Calculated properties

Task: estimate the RPBE ΔSCF on r²SCAN+rVV10 geometries result for a C atom (bonded to 3 H and N; one of 4 alike) of intact adsorbed Hf(NEtMe)4 on pristine Mo(110) (surface concentration Γ = 0.65 nm⁻²) (remark: not checked against measurements).
Answer: core-level C 1s binding-energy shift (relative to C bonded to 3 H and N in gaseous Hf(NEtMe)4, a mean over 4 such atoms, after adding the adsorbate-free surface's work function) -0.73 eV

Q: What does rev-vdW-DF2//r²SCAN+rVV10 give for the reaction O-BCl2* + H2O2 → O-BCl(OOH)* + HCl (co-reactant's ligand exchange; following O-H* + BCl3 → O-BCl2* + HCl; the grafted B is bonded to one O of the surface) on α-cristobalite SiO2(101) at a hydroxyl coverage of 4.9 nm⁻² (one OH per silanol Si) (slab area 1.63 nm² per cell) (remark: r2SCAN+rVV10 missed its lab check on barriers)?
A: The activation barrier (from the adsorbed state) is 0.28 eV, the transition-state energy (relative to the separated reactants) is -0.52 eV, the reverse barrier (from the adsorbed products) is 0.40 eV and the overall barrier (largest rise from any state to a later one, desorption included) is 0.49 eV.

Task: estimate the r²SCAN+rVV10 result for an unsupported 6-cation-layer (001) slab cleaved from ferroelectric o-Hf0.5Zr0.5O2 (Pca21) (polar axis c, Hf and Zr in alternate planes, 1×2 cell, with 2 × (OH⁻ added on the positive face and H⁺ added on the negative face), doped with 1 N for O and 1 F for O per 53 Å² cell, dopants in the middle layers) (remark: not checked against measurements).
Answer: mean number of cations bound to F 3, mean bond length of F 2.280 Å, mean Bader charge of F -0.81 e, mean number of cations bound to N 4, mean bond length of N 2.120 Å and mean Bader charge of N -1.65 e

Q: What does binary-encounter-Bethe (BEB) theory on G0W0 levels//ωB97X-D3(BJ) give for gaseous SnH3(NHtBu) (name: (tert-butylamido)trihydridotin) (remark: not checked against measurements)?
A: The total electron-impact ionization cross section at 70 eV is 19.6 Å², the total electron-impact ionization cross section at 100 eV is 18.8 Å², the total electron-impact ionization cross section at 200 eV is 14.5 Å², the total electron-impact ionization cross section at 500 eV is 8.34 Å² and the total electron-impact ionization cross section at 1000 eV is 5.01 Å².

Q: What does HSE06 on r²SCAN geometries give for an In atom (bonded to 6 O; to 5 O without the defect; 2.76 Å from the defect) at interstitial H (charge +1; as a hydroxyl; nearest metals In at 2.3 Å, In at 2.5 Å, In at 2.8 Å, In at 2.8 Å and In at 2.8 Å) in amorphous In-Ga oxide (In:Ga = 2:1) (remark: such values missed their lab check, which had only other elements; a learned potential made the glass)?
A: The quadrupole coupling C_Q of ¹¹⁵In is 284 MHz.

Q: What does rev-vdW-DF2 give for oxygen interstitial in the subsurface region of Ru(10-11) (O in its lowest-energy position at depths up to 2.15 Å, 1.5 atoms nm⁻²)?
A: The vibrational frequency of O in the fixed host (lowest of three modes) is 453 cm⁻¹, the vibrational frequency of O in the fixed host (middle of three modes) is 534 cm⁻¹ and the vibrational frequency of O in the fixed host (highest of three modes) is 642 cm⁻¹.

Q: What does r²SCAN on HSE06 geometries give for the Ga_Si–Au_Si center in Si (charge +1, spin 1/2, about Cs symmetry, nucleus: Si with 4 Si at 2.36 Å, 3.78 Å from the atom with the most spin)?
A: The net spin on the atom (in its Voronoi cell) is 0.020 electrons.

Task: estimate the LAK on r²SCAN geometries result for an O atom (bonded to 4 Zn at 1.92 to 2.04 Å) in amorphous In-Zn-O with In:Zn = 1:2 (defect-free, melt-quenched sample 6) (remark: such values missed their lab check; a learned potential made the glass).
Answer: quadrupole coupling C_Q of ¹⁷O 4.41 MHz

Task: estimate the DFT-HSE06 result for Fe on Si's site in ZrSiO4 (space group I41/amd) (remark: less sure for a partly filled d or f shell; a charge may not be stable; the host's gap may be too narrow; this method missed its lab check).
Answer: transition level above valence band (+2/+1) 0.17 eV and transition level below conduction band (+2/+1) 6.29 eV

Task: estimate the DFT-PBEsol result for Pbcn-phase HfO2 with Mg and Ta substituting 3.12% and 6.25% of the cations, respectively (fully relaxed, single Hf29Ta2MgO64 SQS) (remark: not checked against measurements).
Answer: shortest edge of the pseudocubic cell 4.889 Å, middle edge of the pseudocubic cell 5.189 Å and longest edge of the pseudocubic cell 5.710 Å

Q: What does r²SCAN+rVV10//rev-vdW-DF2 give for the surface reaction CCHCC_ads → CHC_ads + C2_ads over Ir(100) (remark: the same calculation in rev-vdW-DF2 missed its lab check)?
A: The activation barrier from the adsorbed reactant is 1.50 eV.

Q: What does harmonic transition-state theory on RPBE//rev-vdW-DF2 give for cleavage of SiHI3* into SiHI2* + I* on a δ-Ni2Si(100) slab (cell axes b < a < c) terminated by Ni and pre-covered by 15.3 Si per nm² (cell cross-section 1.05 nm^2) (remark: the reactant is unbound in this method, so this means little)?
A: The log10 of the forward rate constant in s⁻¹ (200 °C) is 9.8, the log10 of the forward rate constant in s⁻¹ (300 °C) is 10.2 and the log10 of the forward rate constant in s⁻¹ (400 °C) is 10.6.

Task: estimate the RPBE on r²SCAN+rVV10 geometries result for an MFM capacitor at 0 V (ferroelectric: Pca21 Hf0.5Zr0.5O2 (001), both electrodes: Si-terminated CoSi2 (001)) (8 cation planes thick, ordered alloy, fluorite-type CoSi2 strained to fit the film, abrupt single-domain model, polarization counted from cubic fluorite, with 1/2 O removed and 1/2 F added for each outermost cation at its top interface, polarized away from the top interface) (remark: not checked against measurements; the electrode is strained by up to 5.1%).
Answer: shift of the top interface's electron barrier from the stoichiometric interface's -0.34 eV

Q: What does DFT-HSE06 give for a Ge dangling bond (backed by two O and one Ge) with P in place of the Ge near the interface of GeO2 on Ge(001) (model 2) (1.2 Å deep in a-GeO2, measured from interface 1) (remark: one site in one model; the defect moves or rebonds away from this site; its depth differs with its charge)?
A: The net spin moment (charge state +2) is 0.00 μB, the length of the P atom's shortest bond, to O (charge state +2) is 1.533 Å and the intrinsic atomic orbital (IAO) charge of the P atom (charge state +2) is 1.71 e.

Q: What does HSE06 + transition-state theory with r²SCAN prefactors give for interstitial molecular N2 in amorphous indium gallium oxide (In:Ga = 1:2) (mean over near-void sites) (remark: a learned potential made the glass; not checked against measurements; a lower hop is often missed; one hop doesn't show how mobile it is)?
A: The log10 of the lowest-barrier hop's rate per second (charge 0, N2 moves to another place, at 100 °C) is -10.3, the log10 of the lowest-barrier hop's rate per second (charge 0, N2 moves to another place, at 250 °C) is -3.7 and the log10 of the lowest-barrier hop's rate per second (charge 0, N2 moves to another place, at 400 °C) is 0.0.

Q: What does r²SCAN+rVV10 give for one NH3 molecule in GeO2 in the amorphous state (solute at rest in its lowest-energy site in one amorphous cell, centred 2.45 Å from the nearest atom of the solute-free host, minimum solute–host separation r(H–O) = 1.96 Å) (remark: a learned potential made the glass)?
A: The Bader charge of the molecule is 0.17 e, the longest bond length in the molecule is 1.030 Å, the largest displacement of an atom of the glass is 0.39 Å and the strain energy of the glass is 0.91 eV.

Q: What does DFT-r2SCAN give for interstitial Cl near the interface of HfO2/SiO2 on Si(001) (model 2) (1.7 Å into the amorphous SiO2 from interface 4, the lower (001) face of Si against SiO2, bonded to 1 Si at charge +1, bonded to 1 Hf + 1 Si at charge -1) (remark: one site in one model; its rebonding leaves an atom further out short of a bond; not converged with the cell's size; its depth differs with its charge; the same calculation in HSE06 missed its lab check)?
A: The effective correlation energy U (charge 0) is 0.34 eV.

Q: What does rev-vdW-DF2 give for SiH3N(CH3)2 on Ni/Si-terminated NiSi(111) with preadsorbed acac (1.9 nm⁻²) (1.54 nm² cell, acac: acetylacetonate) (remark: this method missed its lab check on clean surfaces; an adsorbed state may be short-lived)?
A: The adsorption energy (negative if bound) is -0.48 eV.

Q: What does transition-state theory on r²SCAN+rVV10 give for the reaction B-N + H2S → B-SH + H-N of one molecule with one B-N bond in amorphous sp²-BN (one scissile bond of 1.48 Å chosen for a low-energy transition state and product, 3 N around the attacked B, 3 B around the leaving N at 102° and 143° to the scissile bond) (remark: not checked against measurements; the glass is a bond-switching model; the highest of 2 saddles; no tunnelling or back reaction)?
A: The log10 of the prefactor in s⁻¹ (including the zero-point term, 25 °C) is 11.7, the log10 of the rate constant in s⁻¹ (once the molecule is beside the bond, 400 °C) is 6.8, the log10 of the rate per bond in s⁻¹ (in equilibrium with the gas at 1 bar, 400 °C) is 3.1, the log10 of the prefactor in s⁻¹ (including the zero-point term, 400 °C) is 11.6, the log10 of the rate constant in s⁻¹ (once the molecule is beside the bond, 900 °C) is 8.8 and the log10 of the rate per bond in s⁻¹ (in equilibrium with the gas at 1 bar, 900 °C) is 3.9.

Task: estimate the r²SCAN+rVV10 result for the band of the bend of SiH bonded to two C and Si (the lower in wavenumber of 2 such; one mode per cell) at the reacting site after the step C2H2(g) → C2H2* (at the two atoms of one dimer (bare Si and bare Si)) on otherwise hydrogen-covered 3C-SiC(001)-2×1 (supercell cross-section 1.5 nm²) (remark: not checked against measurements; the product may have lower forms; less sure, as it couples to atoms that were held).
Answer: infrared intensity (per cell, field normal to the surface) 0.3 km/mol

Q: What does r²SCAN ΔSCF on HSE06 geometries give for an Al atom (bonded to 4 O at 1.70 to 1.94 Å; 3.1 Å from the defect's centre; 0.3 Å into the amorphous InGaZn4O7 from the interface) at an O vacancy (charge +2; 1.0 Å into the amorphous InGaZn4O7 from the interface) in a stack of amorphous InGaZn4O7 capped with amorphous Al2O3 (remark: atoms' shifts narrowly missed their lab check; one small model of the interface; includes a wider rearrangement of the stack; the frozen core made Al's shifts 12% off in test molecules)?
A: The core-level Al 2p binding-energy shift (relative to the same atom without the defect) is 0.42 eV.

Task: estimate the DFT-r2SCAN result for Be_i in Zr (space group P63/mmc, hexagonal).
Answer: magnetic moment of Be 0 μB, relaxation volume 11.4 Å³ and shortest Be-Zr distance 2.39 Å

Q: What does binary-encounter-Bethe (BEB) theory on G0W0 levels//ωB97X-D3(BJ) give for gaseous TeO2F2 (name: difluorodioxotellurium) (remark: not checked against measurements)?
A: The total electron-impact ionization cross section at 15 eV is 0.315 Å², the total electron-impact ionization cross section at 20 eV is 1.68 Å², the total electron-impact ionization cross section at 30 eV is 4.36 Å², the total electron-impact ionization cross section at 50 eV is 7.19 Å², the total electron-impact ionization cross section at 70 eV is 8.27 Å² and the total electron-impact ionization cross section at 100 eV is 8.66 Å².

Task: estimate the r²SCAN+rVV10//rev-vdW-DF2 result for the reaction Al(CH3CH(CH2)CH3)2(Me-amd)* → Al(CH3CH(CH2)CH3)(Me-amd)* + CH3CH(CH2)CH3* on Al-terminated Ni2Al3(10-11) (Me-amd: N,N'-dimethylacetamidinate) (remark: the same calculation in rev-vdW-DF2 missed its lab check; the barrier may be too low, as DFT didn't follow the whole path).
Answer: activation barrier from the adsorbed reactant 0.41 eV and energy of the transition state relative to the gas-phase reactant -2.08 eV